## Al5InAs6 (P-31m)
HSE06 hybrid DFT results
electronic DOS in a window of about ±0.4 eV centered on the Fermi energy: 0.246 states/eV per atom

## Hf2V3NbN6 (P-6m2), on the lattice of Hf2Ta3NbN6
r2SCAN meta-GGA results
electronic DOS in a window of about ±0.4 eV centered on the Fermi energy: 0.440 states/eV per atom

## ZrMo2N3 (No. 155)
r2SCAN+D3(BJ)-ATM results
electronic DOS in a window of about ±0.4 eV centered on the Fermi energy: 0.461 states/eV per atom

## Y6C2NO3 (No. 12), 6 GPa
DFT (PBEsol) results
electronic DOS in a window of about ±0.4 eV centered on the Fermi energy: 0.130 states/eV per atom

## In5GaS8 (I-4), +1% uniaxial strain along [110]
r2SCAN meta-GGA results
electronic DOS in a window of about ±0.4 eV centered on the Fermi energy: 0.251 states/eV per atom
E_strain: 0.537 meV per atom
stress along the uniaxial loading direction (positive for tension): 0.688 GPa

## ZrPdZn2 (No. 44)
r2SCAN meta-GGA results
electronic DOS in a window of about ±0.4 eV centered on the Fermi energy: 0.410 states/eV per atom
Γ-point frequency of the computational cell's topmost phonon branch: 224.1 1/cm

## Sc2Au2CuAg (No. 139)
BEEF-vdW results
electronic DOS in a window of about ±0.4 eV centered on the Fermi energy: 0.410 states/eV per atom

## NbNiB4 (No. 65), with the lattice vectors of ZrNiB4
r2SCAN meta-GGA results
electronic DOS in a window of about ±0.4 eV centered on the Fermi energy: 0.389 states/eV per atom